Simulation summary

According to r²SCAN, the point defect Va_La^× (next to 2 Ir) in La5IrGa2 [Pbam, orthorhombic] (32-atom cell) has a D(E) averaged from about 0.4 eV below to about 0.4 eV above EF of 0.945 states/eV per atom. According to PET-MAD-S 1.6 (machine-learned potential), CsSnFBr2 [P21/m, monoclinic] has a bulk modulus B of 16 GPa.